compound; symmetry; case; theory; remark; result
IrCoPbO6; P312; neutral Cu interstitial, 27-atom cell; r2SCAN meta-GGA; -; "spin polarisation near the Fermi level -12.39 %; net spin moment of the cell 5.356 μB; largest spin moment on one atom 0.646 μB"
YGe2NbO8; I-4m2; Al on the Ge site (AlGe) (site 1 of 2), 1 in 8; r2SCAN meta-GGA; -; substitution energy -1.48 eV
Ta2W2SSe7; P3m1; -; r²SCAN+SOC; -; density of states within about 0.4 eV of the Fermi level 0.330 states/eV per atom
NbCo2Ni; R-3m; -; SevenNet-l3i5 (machine-learned potential); -; formation energy -0.22 eV/atom
Ge2MnSe4; R-3m; Ti on the Mn site (TiMn), 1 in 4; rVV10; -; "density of states within about 0.4 eV of the Fermi level 0.386 states/eV per atom; spin polarisation near the Fermi level 21.53 %; net spin moment of the cell 9.977 μB; largest spin moment on one atom 3.338 μB"
Cu2TeBr6; R-3; -; HISS; doubtful; electron effective mass 0.77 m_e
zircon GdVO4; -; Si on the O site (Si_O), 4.17% Si; r2SCAN meta-GGA; -; "net spin moment of the cell 44 μB; largest spin moment on one atom 6.938 μB"
La2Pt3Al4Sn; P-4m2; neutral Al-on-Pt antisite (AlPt) (4-fold site), 30-atom cell; r2SCAN meta-GGA; -; "mean outward shift of the defect site's first shell of neighbours 0.159 Å; largest shift of a host atom 0.173 Å"